{"compound": "pristine Cu2O(111)", "system": "surface Cu atom (bonded to 2 O; 1.1 Å below the adsorbate-free surface's top heavy atom; one of 2 alike) beside reacted AlMe3 (split into CH3Al (on O), CH3 (on O) and CH3CuO (with CuO from the slab, with no bond to the surface)), at a coverage of 0.81/nm²", "method": "HSE06 ΔSCF on r²SCAN+rVV10 geometries", "remark": "its lab check passed, but had no case like this; another termination may be more stable; the surface is metastable, as it has a lower form; includes a rearrangement of the slab; other products may be lower; less sure for a transition metal in a compound", "Cu 2p3/2 BE shift from the substrate signal [eV]": 0.17}
{"compound": "α-cristobalite SiO2(101) with 4.9 Q³ silanols/nm²", "system": "Cu atom (in C5H12CuNO; bonded to O and N, and to 2 O of the surface) of the adsorbed product of the step O-H* + Cu(dmap)2 → O-Cu(dmap)* + Hdmap (dmap = 1-dimethylamino-2-propoxo), at a coverage of 0.61/nm²", "method": "PBEsol ΔSCF on r²SCAN+rVV10 geometries", "remark": "not checked against measurements; the product may have lower forms; about the mean of a spin-split line; less sure for a transition metal in a compound", "core-level Cu 2p3/2 binding-energy shift (relative to Cu bonded to 2 O and 2 C in gaseous Cu(hfac)(vtms)) [eV]": -0.21}